## h-BN, (Mg_B–H_i) defect complex, at the measured lattice, charge +1, spin 1/2, about C1 symmetry, nucleus: N with 3 B at 1.44 to 1.45 Å, 2.42 Å from the atom with the most spin
DD-PBE0 on HSE06 geometries results
isotropic part of the nitrogen-14 hyperfine tensor: 6.34 MHz
¹⁴N anisotropic hyperfine constant b (A∥ = a + 2b): 2.40 MHz
¹⁴N nuclear quadrupole coupling constant: 0.29 MHz
Voronoi atomic spin population ρ: 0.039 electrons

## beta-Si3N4 (space group P63/m), B on Si's site next to Hf on Si's site, charge 0, spin 1/2, about Cs symmetry, nucleus: N with 3 Si at 1.75 to 1.76 Å, 2.82 Å from the atom with the most spin, mean of 2 alike
hybrid DFT (HSE06) results
isotropic part of the nitrogen-14 hyperfine tensor: 6.27 MHz
¹⁴N anisotropic hyperfine constant b (A∥ = a + 2b): 4.52 MHz
¹⁴N nuclear quadrupole coupling constant: -1.38 MHz
quadrupole asymmetry parameter: 0.17
Voronoi atomic spin population ρ: 0.078 electrons
PAW-sphere s spin population of the atom: 0.003 electrons